compound  space group  case  functional  calculated energy gap between occupied and unoccupied states [eV]
orthorhombic MgO₃V  Cmcm  In-for-Mg substitution, site fraction 1/6  WC  0.000